Nb1 O8 Sc2 Ta1 (space group #82); DFT (LDA) (remark: doubtful: it includes the strain energy of another functional's geometry); energy of mixing from ScNbO4 and ScTaO4 in the I41/a structure: 0.283 meV/atom